Relaxed structures from a DFT study of Mo on Si's site in GeSi3 (P-4m2)

They can include metastable forms and reference structures, such as a clean host or a free molecule. Learned potentials proposed many of the starting structures, and made any amorphous part.

A periodic cell (Ge12MoSi35, charge +2), relaxed in r2SCAN with forces of up to 0.11 eV/Å left:
48
Lattice="-3.8855 -7.7711 -5.4926 3.8855 -7.7711 5.4926 -7.7711 3.8855 5.4926" pbc="T T T"
Mo -2.003 -5.687 -2.758
Si -5.91 -5.836 -2.718
Si -1.95 -11.654 -1.388
Si -5.832 -7.783 -1.395
Si -1.929 -7.746 -1.444
Si -5.831 -3.878 -1.41
Si -1.913 -3.702 -1.323
Ge -3.898 -7.785 0
Ge -7.769 -3.925 -0.026
Ge -3.901 -3.905 0.003
Si -0.136 -13.637 1.386
Si -3.886 -9.726 1.398
Si -0.018 -9.703 1.404
Si -7.754 -5.851 1.407
Si -3.871 -5.845 1.406
Si -0.001 -5.832 1.426
Si -7.741 -1.996 1.439
Si -3.866 -1.944 1.394
Si 0.02 -1.931 1.438
Si -5.83 -9.726 2.731
Si -1.947 -9.713 2.737
Si -9.687 -5.836 2.738
Si -5.816 -5.845 2.732
Si -1.932 -1.949 2.743
Si -1.947 -5.835 2.751
Si -5.783 -1.952 2.755
Si -5.829 -11.663 4.074
Si -5.826 -7.786 4.08
Si -1.943 -7.79 4.099
Si 1.931 -7.733 4.1
Si -5.813 -3.902 4.085
Si -1.933 -3.886 4.091
Si -5.811 -0.006 4.086
Ge -3.896 -7.763 5.484
Ge -0.006 -7.777 5.492
Ge -7.754 -7.747 5.488
Ge -7.746 -3.876 5.483
Ge -3.874 -3.906 5.473
Ge -0.005 -3.901 5.495
Ge -7.723 0 5.515
Ge -3.886 -0.025 5.489
Ge -7.76 3.852 5.464
Si -3.881 -5.835 6.897
Si -0.038 -5.843 6.888
Si -3.888 -1.962 6.905
Si -5.831 -5.754 8.2
Si -1.958 -5.836 8.237
Si -5.821 -1.921 8.238
